Computed values

Ga₂O₃ (gallium oxide) [Pbcn] | DFT-PBEsol | average high-frequency dielectric constant 4.689 | orientationally averaged refractive index in the long-wavelength limit 2.166 [observed: Ga2O3 (C2/m): refractive index 1.93; Ga2O3 (β, C2/m): electronic permittivity 3.57]